Simulation summary

formula & space group & system & functional & remark & ΔE$_f$ [eV/atom] & experiment \\
\hline
TaNbO4 & Pmmm & - & PBEsol & - & -2.67 & - \\
AlB$_2$N$_4$Sc & P3m1 & - & PBE & - & -0.78 & - \\
Ag$_2$BiLi$_4$Pb & R3m & - & PET-OMAD-S (machine-learned potential) & - & -0.32 & - \\
Li4BaP2 & I41/amd & - & AM05 & doubtful: it includes the strain energy of another functional's geometry & -0.65 & - \\
Hf2NbN3 & Immm & - & PBE & doubtful: it includes the strain energy of another functional's geometry & -1.67 & - \\
Br$_6$CrFe & R3 & nanosheet, 1 layer & rev-vdW-DF2 & not the ground state & -0.77 & - \\
Ge$_2$P$_3$Si & Cm & nanosheet, 1 layer & r2SCAN+rVV10 & doubtful: it includes the strain energy of another functional's geometry & 0.00 & - \\
chalcopyrite As$_2$GeZn & - & - & SevenNet-l3i5 (machine-learned potential) & - & -0.17 & formation enthalpy -73.2 kJ/mol \\